Calculated properties

formula & symmetry & functional & remark & mean radius of the first coordination shell around the manganese site [Å] \\
\hline
PtMn5 & C2/m & DFT (PBEsol) & doubtful & 2.670 \\